{"formula": "triclinic sodium calcium pyrophosphate (Na2CaP2O7)", "sg": "P-1", "xc": "r²SCAN", "largest ω_LO among the polar modes [cm⁻¹]": 1206}
{"formula": "tetragonal BaLaCrO4", "sg": "I4mm", "case": "calculated at 300 K", "xc": "r2SCAN+U", "cubic anharmonic force as a percentage of the harmonic force at classical thermal displacements": 13, "four-phonon share of heat-carrying phonon scattering in per cent": 16, "percentage of κ_lat carried by phonon coherences": 8}